- La–Pb pair (neutral atoms, isolated), pair potential normalized to the Coulomb repulsion of the bare nuclei, lowest electronic state obtained: scalar-relativistic r2SCAN (remark: not checked against measurements; r2SCAN's free La atom has a configuration that isn't the lowest in CCSD(T); lacks spin-orbit coupling, which matters here) screening function at r = 2 Å 0.000208, screening function at r = 2.2 Å 6.02e-05, screening function at r = 2.4 Å -2.33e-05, screening function at r = 2.6 Å -6.34e-05